Simulation summary

According to r2SCAN+U, MoTiMnO6 (P4_2nm) has a volumetric mass density of 5.11 g/cm3.
According to r²SCAN, PtCo4 (Imma) (remark: elastically unstable) has a volumetric mass density of 12 g/cm3.
At the r2SCAN+U level, NbMnO4 (P2/c) (remark: elastically unstable) shows a volumetric mass density of 5.35 g/cm3. Experimentally, NbMnO4 (rutile, P42/mnm) has a density of 5.02 g/cm³ (293 K, pycnometry).
According to r²SCAN, CrCa3N4 (Pnma) has a volumetric mass density of 3.50 g/cm3.
According to r²SCAN, MgZn2-type Tc2Y has a volumetric mass density of 8.60 g/cm3.
According to r2SCAN+U, MoGaSr2O6 (P2_1/c) has a volumetric mass density of 5.99 g/cm3.
According to r²SCAN, Ni5Fe4 (I4/mmm) has a volumetric mass density of 8.53 g/cm3.
According to r²SCAN, MgNb2O4 (Pbcm) has a volumetric mass density of 5.73 g/cm3.
At the r²SCAN level, CuCsF4 (I4/mcm) shows a volumetric mass density of 3.84 g/cm3.
At the r²SCAN level, TaRhSr2O6 (I4/m) shows a volumetric mass density of 7.37 g/cm3.
According to r²SCAN, SrPdAlGe2 (I-4m2) has a volumetric mass density of 6.12 g/cm3.
According to r²SCAN, Ba3Sr12La (P4/mmm) has a volumetric mass density of 2.92 g/cm3.
According to r2SCAN+rVV10, SnSe (R3m) has a volumetric mass density of 6.07 g/cm3. Experimentally, SnSe (Pnma) has a density of 6.179 g/cm³ (273 K).
According to r²SCAN, MnPd4Zn5 (P4/mmm) (remark: elastically unstable) has a volumetric mass density of 9.57 g/cm3.
At the r2SCAN+rVV10 level, Ba2CuAu3Bi4 (P-4m2) shows a volumetric mass density of 10.5 g/cm3.
According to r²SCAN, Cs3SrAg2S7C7N7 (I-42m) has a volumetric mass density of 2.96 g/cm3.
At the r2SCAN+rVV10 level, SiSF2 (Pnna) shows a volumetric mass density of 2.22 g/cm3.
According to r²SCAN, SrNb4O11 (P6322) (remark: elastically unstable) has a volumetric mass density of 5.00 g/cm3.
At the r2SCAN+rVV10 level, Y4C2Se (R-3m) (remark: elastically unstable) shows a volumetric mass density of 5.03 g/cm3.
At the r2SCAN+rVV10 level, (NH4)2Mg3(SO4)3(OH)2·2H2O (Cmc2_1) shows a volumetric mass density of 2.37 g/cm3.
According to r²SCAN, MgLa2SiO6 (R-3) has a volumetric mass density of 6.40 g/cm3.
According to r2SCAN+rVV10, BN (P6_3/mmc) has a volumetric mass density of 2.17 g/cm3. In experiments on it, the density is 2.3 g/cm³ (hexagonal).
At the r²SCAN level, Au3PdSr2Ge4 (P-4m2) shows a volumetric mass density of 9.15 g/cm3 and a bulk modulus B of 82.0 GPa.
According to r²SCAN, PtSe2O6 (Pa-3) has a volumetric mass density of 5.93 g/cm3.